First-principles data

[LAK on r2SCAN geometries] amorphous InGaZnO4 quenched at 270 K/ps, O atom (bonded to 1 Ga and 3 Zn at 1.88 to 2.11 Å), defect-free, quenched sample 8 (remark: such values missed their lab check; a learned potential made the glass): ¹⁷O quadrupole coupling C_Q (eQV_zz/h) = -1.59 MHz
[LAK on r2SCAN geometries] amorphous phase of In-Ga-Zn-O with 2:1:1 cation stoichiometry, O atom (bonded to 3 In and 1 Zn; 3.85 Å from the defect) at an O vacancy holding one H (charge -1; as H on metal; the missing O was bonded to 2 In and 1 Ga; nearest metals Ga at 1.5 Å, In at 1.7 Å, In at 2.3 Å, Ga at 3.8 Å and In at 3.9 Å) (remark: such values missed their lab check; a learned potential made the glass; metals trap two of the electrons, and in HSE06 such forms are almost never as stable as charge +1): ¹⁷O quadrupole coupling C_Q (eQV_zz/h) = -1.80 MHz